Simulation summary

| formula | system | method | remark | initial-state part of the Ta 4f7/2 shift (relative to Ta bonded to 5 N in gaseous Ta(NMe2)5) [eV] |
|---|---|---|---|---|
| hydroxyl-terminated hexagonal La₂O₃(0001) with a surface OH density of 10.0 nm⁻² | Ta atom (in C6H18N3Ta; bonded to 3 N, and to 3 O of the surface) of the adsorbed product of the step O-H* + O-Ta(NMe2)4* → (O)2Ta(NMe2)3* + HNMe2 (earlier: Ta(NMe2)5 binds at O-H and loses NMe2 as HNMe2), θ = 0.83 nm⁻² | r2SCAN ΔSCF on r2SCAN+rVV10 geometries | not checked against measurements; one of several forms of this termination; the surface is metastable, as it has a lower form; the product may have lower forms; less sure for a transition metal in a compound | -0.56 |
| bare Ge(100), with buckled dimers (p(2×2)) | Ta atom (in C8H24N4Ta; bonded to 4 N, and to Ge of the surface) of reacted Ta(NMe2)5 (split into C8H24N4Ta (on Ge) and C2H6N (on Ge)), coverage 0.78 per nm² | r2SCAN ΔSCF on r2SCAN+rVV10 geometries | not checked against measurements; other products may be lower; less sure for a transition metal in a compound | 1.65 |